DFT results

1T-TiSe2 [P-3m1], Cd substituting for Ti, 1 in 9 by HSE06+D3(BJ) => electronic density of states near the Fermi level (within about 0.4 eV) 0.215 states/eV per atom
Zr2Ti3C5 [Immm] by r2SCAN+SOC => electronic density of states near the Fermi level (within about 0.4 eV) 0.143 states/eV per atom
InBi [P4/nmm, tetragonal] by PBEsol+D3(BJ) => electronic density of states near the Fermi level (within about 0.4 eV) 0.353 states/eV per atom
ZrGe2 [P6222] by TPSS => electronic density of states near the Fermi level (within about 0.4 eV) 0.439 states/eV per atom
Pd2AgCu9Sn4 [Pm, monoclinic], copper-site zinc (Zn(Cu)) (site 3 of 9), 1 in 18 by DFT-HSE06 => electronic density of states near the Fermi level (within about 0.4 eV) 0.231 states/eV per atom
Pt4Pd3Ni [C2/m, monoclinic], neutral nickel-on-platinum antisite defect (Ni(Pt)) (next to 1 Ni, 7 Pd and 4 Pt), 32-atom cell by DFT-r2SCAN => electronic density of states near the Fermi level (within about 0.4 eV) 1.175 states/eV per atom, spin polarisation of the electronic states near the Fermi level -27.39 %, total spin moment ms of the cell 13.16 Bohr magnetons, largest atomic spin magnetic moment 1.174 Bohr magnetons
Sc10Ga3Sb3 [P-62m, hexagonal], neutral gallium-on-antimony antisite defect (Ga(Sb)), 32-atom cell by DFT-r2SCAN => electronic density of states near the Fermi level (within about 0.4 eV) 0.684 states/eV per atom
Hf3Ta2NbC6 [P3m1], Sc substituting for Hf (site 2 of 3), 1 in 9 by OFR2 => electronic density of states near the Fermi level (within about 0.4 eV) 0.253 states/eV per atom
Mg2PdAu6 [C2/m] by DFT-PBEsol => electronic density of states near the Fermi level (within about 0.4 eV) 0.289 states/eV per atom
TiMo2Si2C5 [R3m, rhombohedral], neutral vacant titanium site (Va(Ti)), 40-atom cell by DFT-r2SCAN => electronic density of states near the Fermi level (within about 0.4 eV) 0.346 states/eV per atom
LaYSbTe [R3m, rhombohedral], neutral vacant tellurium site (Va(Te)), 28-atom cell by r2SCAN+rVV10 => electronic density of states near the Fermi level (within about 0.4 eV) 0.452 states/eV per atom
Ca2Pd3Sn2 [R3m, rhombohedral], calcium-site sodium (Na(Ca)) (11-fold site), 12.5% Na by MS0 => electronic density of states near the Fermi level (within about 0.4 eV) 0.473 states/eV per atom
HfTiFe2Ir2Ga2 [P-4m2, tetragonal], neutral vacant titanium site (Va(Ti)), 32-atom cell by DFT-r2SCAN (remark: doubtful) => electronic density of states near the Fermi level (within about 0.4 eV) 0.404 states/eV per atom, spin polarisation of the electronic states near the Fermi level 3.97 %, total spin moment ms of the cell 4.568 Bohr magnetons, largest atomic spin magnetic moment 2.437 Bohr magnetons
Ga7AlN5As3 [Cm, monoclinic], neutral vacant arsenic site (Va(As)) (site 3 of 3), 32-atom cell by DFT (LDA) => electronic density of states near the Fermi level (within about 0.4 eV) 0.133 states/eV per atom
ZrPtPdIn [F-43m, cubic], neutral zirconium-on-platinum antisite defect (Zr(Pt)), 32-atom cell by DFT-r2SCAN => electronic density of states near the Fermi level (within about 0.4 eV) 0.588 states/eV per atom
TiW7 [P4/mmm], neutral Ti vacancy, 32-atom cell by DFT-HSE06 => electronic density of states near the Fermi level (within about 0.4 eV) 0.439 states/eV per atom
Ti6IrPd [Pm-3, cubic], iridium-site silver (Ag(Ir)), 1 in 4 by DFT-r2SCAN => electronic density of states near the Fermi level (within about 0.4 eV) 1.258 states/eV per atom
orthorhombic Cr2B by DFT-HSE06 => electronic density of states near the Fermi level (within about 0.4 eV) 0.475 states/eV per atom
Pt3Se4Te2 [R3, rhombohedral] by TM => electronic density of states near the Fermi level (within about 0.4 eV) 0.319 states/eV per atom
Zr3GaO [Cmcm, orthorhombic], neutral vacant zirconium site (Va(Zr)) (14-fold site), 30-atom cell by DFT-r2SCAN => electronic density of states near the Fermi level (within about 0.4 eV) 0.524 states/eV per atom
NbMoNi2Al4 [P-4m2], neutral Ni-on-Al antisite (next to 4 Al, 4 Nb and 4 Ni), 32-atom cell by BEEF-vdW => electronic density of states near the Fermi level (within about 0.4 eV) 0.821 states/eV per atom
Hf3PtS4Te4 [P2/m] by HSE06+D3(BJ) => electronic density of states near the Fermi level (within about 0.4 eV) 0.196 states/eV per atom
Ta2WMo2Si3 [C2/c, monoclinic], tantalum-site hafnium (Hf(Ta)), 1 in 8 by DFT-HSE06 => electronic density of states near the Fermi level (within about 0.4 eV) 0.365 states/eV per atom
La2Ru3CoGa4 [P-4m2, tetragonal], neutral interstitial lanthanum (La(i)), 30-atom cell by DFT-PBEsol => electronic density of states near the Fermi level (within about 0.4 eV) 0.655 states/eV per atom, spin polarisation of the electronic states near the Fermi level -0.98 %, total spin moment ms of the cell 0.144 Bohr magnetons
CrNi3 [P4/mmm, tetragonal], nickel-site platinum (Pt(Ni)) (next to 12 Ni), 1 in 27 by DFT-r2SCAN => electronic density of states near the Fermi level (within about 0.4 eV) 1.344 states/eV per atom
Ni4Au2CuAgPb8 [C2/m] by SOGGA => electronic density of states near the Fermi level (within about 0.4 eV) 0.573 states/eV per atom
Ga4NP2As [P3m1, trigonal], neutral gallium-on-arsenic antisite defect (Ga(As)), 32-atom cell by DFT-r2SCAN => electronic density of states near the Fermi level (within about 0.4 eV) 0.066 states/eV per atom
ScTe [P4/nmm, tetragonal], neutral interstitial tellurium (Te(i)), 32-atom cell by SOGGA => electronic density of states near the Fermi level (within about 0.4 eV) 0.681 states/eV per atom
Pd2Sn [Pnma], W substituting for Sn, 1 in 8 by optB88-vdW => electronic density of states near the Fermi level (within about 0.4 eV) 0.501 states/eV per atom
PtCu2Al [I-4m2, tetragonal], aluminum-site germanium (Ge(Al)), 1 in 8 by HISS => electronic density of states near the Fermi level (within about 0.4 eV) 0.261 states/eV per atom
Zr3Au3Cu2 [P-62m, hexagonal], zirconium-site scandium (Sc(Zr)), 1 in 9 by SG4 => electronic density of states near the Fermi level (within about 0.4 eV) 0.880 states/eV per atom
Ru10CuRh5Pt4 [P3m1], far pair by DFT-r2SCAN => electronic density of states near the Fermi level (within about 0.4 eV) 1.096 states/eV per atom